First-principles data

B2GP-PLYP-D3(BJ)//ωB97X-D3(BJ) run on Mo(OH) + Cl⁺ + 2e⁻ channel in the electron ionization of gas-phase MoCl(OH) (remark: not checked against measurements) finished: thermochemical threshold Eth(0 K) = 17.17 eV
PBE0-D3(BJ)//ωB97X-D3(BJ) run on gas-phase DEA channel AlBr3(thf) + e⁻ → AlBr3⁻ + THF, thf: tetrahydrofuran (remark: not checked against measurements) finished: thermochemical threshold Eth(0 K) = -0.11 eV
ωB97M-V//ωB97X-D3(BJ) run on gas-phase dissociative electron attachment e⁻ + ReO2(NMe2) → ReO2⁻ + NMe2 (remark: not checked against measurements) finished: thermochemical threshold Eth(0 K) = 1.84 eV
B2GP-PLYP-D3(BJ)//ωB97X-D3(BJ) run on the gas-phase dissociative electron attachment e⁻ + PdCp(OH) → Pd(OH) + Cp⁻ (remark: not checked against measurements; a ground state's spin is unsure) finished: thermochemical threshold Eth(0 K) = 0.55 eV